Computed values

Within r²SCAN, Ta₂W₅Mo (space group Pbam) is found to have a states at Fermi level with spin-orbit coupling of 0.36 per eV per atom.

Cs₂GdScSe₄ (space group P3̄m1) was studied in r²SCAN+rVV10, where its electrons per atom (filled shells, Cs 5p) equals 6.0, its band centre from the valence band top (filled shells, Cs 5p) equals -8.40 eV, its electrons per atom (filled shells, Gd 5d) equals 1.8, its electrons per atom (filled shells, Gd 4f) equals 7.1, its band centre from the valence band top (filled shells, Gd 4f) equals -4.22 eV and its electrons per atom (filled shells, Sc 3d) equals 1.5.

CaLa₂YS₄ (space group P2/m) was studied in r²SCAN, where its interband ε2 (0.5 eV) equals 53, its interband ε2 (0.75 eV) equals 13, its interband ε2 (1 eV) equals 4.2, its interband ε2 (1.25 eV) equals 2.1, its interband ε2 (1.5 eV) equals 1.5 and its interband ε2 (2 eV) equals 1.8.

Within HSE, BiCd₃GaO₆ (space group R3m) is found to have a theoretical band gap of 1.15 eV.